lithium aluminate (P41212), biaxially strained by +0.5% in the (001) plane by PBE => calculated lowest direct band-gap energy E_dir 4.756 eV
ZrTiCl8 (P2) by HSE06 => calculated lowest direct band-gap energy E_dir 3.787 eV
rutile (titanium dioxide), +1.5% biaxial (001) strain at constant perpendicular cell length by PBE0 => calculated lowest direct band-gap energy E_dir 4.011 eV [measured: unstrained TiO2 (rutile, P42/mnm): smallest direct gap = 3.2 eV]
PbSeO3, sheet by WC => calculated lowest direct band-gap energy E_dir 1.321 eV
LuInTa2O8 (P2), biaxially strained by -1.5% in the (001) plane by r²SCAN => calculated lowest direct band-gap energy E_dir 4.378 eV
lead chloride, atomically thin sheet, uniaxially strained by +1% along a shortest lattice vector by PBE => calculated lowest direct band-gap energy E_dir 3.596 eV
Mg2CdWO6 (Imm2) by HSE06@PBE => calculated lowest direct band-gap energy E_dir 3.444 eV
Sn3GeSi2N8 (Pm), +1.5% uniaxial strain along [010] by PBEsol => calculated lowest direct band-gap energy E_dir 1.021 eV